langasite-type La3Ga5SnO14, -3% biaxial strain in the (0001) plane; PBEsol; E_strain 16.89 meV atom⁻¹; mean biaxial stress (tension positive) -6.916 GPa
AlB2-type ZrB2 (space group P6/mmm), -2% uniaxial strain along [1-100]; PET-OMat-S (machine-learned potential); E_strain 6.832 meV atom⁻¹; uniaxial stress σ (positive in tension) -10.72 GPa
Cu2CdSnTe4 (space group I-42m), +1.5% uniaxial strain along [100]; MACE-MPA-0 (machine-learned potential); E_strain 0.579 meV atom⁻¹; uniaxial stress σ (positive in tension) 0.404 GPa
Hf3C2Sb (space group P63/mmc), +1.5% biaxial strain in the (0001) plane; SevenNet-l3i5 (machine-learned potential); E_strain 6.142 meV atom⁻¹; mean biaxial stress (tension positive) 4.011 GPa